Calculated properties

In₂Ga₃P₅ [R3m] was studied in DFT (PBE), where its hole mass (harmonic mean over directions) equals 0.164 m_e. Ga₃InTe₄ [P3m1] was studied in PBE+D3 (remark: doubtful: the gap is so narrow that the bands may be inverted), where its hole mass (harmonic mean over directions) equals 0.088 m_e. GaIn₂ScO₆ [R3] ((0001) in-plane biaxial strain of -1%) was studied in r2SCAN meta-GGA (remark: doubtful), where its hole mass (harmonic mean over directions) equals 1.657 m_e. Ge8SSe7 [Cm] was studied in rev-vdW-DF2 (remark: doubtful), where its hole mass (harmonic mean over directions) equals 0.376 m_e. Within DFT (PBEsol), WSnO₅ [Pm] (remark: doubtful) is found to have a hole mass (harmonic mean over directions) of 2.101 m_e. Within DFT (PBE), HfTi3O8 [P2/m] is found to have a hole mass (harmonic mean over directions) of 2.342 m_e. Within DFT (PBE), LaSbO₃ [P2₁/m] (remark: doubtful) is found to have a hole mass (harmonic mean over directions) of 1.941 m_e. Within optB86b-vdW, SnGe₂S₃ [Cm] (remark: doubtful: the gap is so narrow that the bands may be inverted) is found to have a hole mass (harmonic mean over directions) of 0.398 m_e. Within PBEsol+D3, Al₃In₃P₄As₂ [Cm] ((010) in-plane biaxial strain of -0.8%) is found to have a hole mass (harmonic mean over directions) of 0.267 m_e. Within GFN1-xTB (tight binding), Ge₅Si₁₁ [Pm] (+1% biaxial strain in (001), no Poisson relaxation) is found to have a hole mass (harmonic mean over directions) of 0.240 m_e, an energy relative to the unstrained cell of 2.683 meV/atom and a mean in-plane stress, positive in tension of 1.838 GPa. Within DFT (PBEsol), Ga₃AlP₄ [P4̄3m] (+2.4% biaxial strain in (001), no Poisson relaxation) is found to have a hole mass (harmonic mean over directions) of 0.221 m_e, an energy relative to the unstrained cell of 12.92 meV/atom and a mean in-plane stress, positive in tension of 4.217 GPa. RuO₄ [C2/c] (+1.5% biaxial strain in (100), no Poisson relaxation) was studied in r2SCAN+D3(BJ) (remark: doubtful), where its hole mass (harmonic mean over directions) equals 4.335 m_e.